{"formula": "orthorhombic Au2Pt intermetallic", "sg": "Immm", "xc": "MACE-MPA-0 (machine-learned potential)", "volume per atom [Å³ per atom]": 17.1}
{"formula": "trigonal MgCd2Zn5O8 (magnesium cadmium zinc oxide)", "sg": "P3m1", "xc": "DFT (r2SCAN)", "volume per atom [Å³ per atom]": 12.8}
{"formula": "tetragonal La3RhZn2 intermetallic", "sg": "P4/mmm", "xc": "DFT (r2SCAN)", "volume per atom [Å³ per atom]": 25.3}
{"formula": "tetragonal RuCoNiAl3 intermetallic", "sg": "P4mm", "xc": "PET-OMat-S (machine-learned potential)", "volume per atom [Å³ per atom]": 12.5}